Within r2SCAN, RbCdClBr2 (space group P21/m) (+0.75% biaxial strain in the (001) plane) is found to have a lowest optical phonon at the zone centre (negative if imaginary) of 37.66 cm⁻¹, a mean electronic relative permittivity of 3.019 and a long-wavelength refractive index (mean over directions) of 1.738.
SrMgPtGe2 (space group I-4m2) was studied in HSE06, where its lowest optical phonon at the zone centre (negative if imaginary) equals 75.39 cm⁻¹.
Within LDA, CaClI (space group P3m1) is found to have a lowest optical phonon at the zone centre (negative if imaginary) of 108.8 cm⁻¹.
Within PBEsol, Ca2NiPdIn4 (space group Amm2) is found to have a lowest optical phonon at the zone centre (negative if imaginary) of 73.24 cm⁻¹.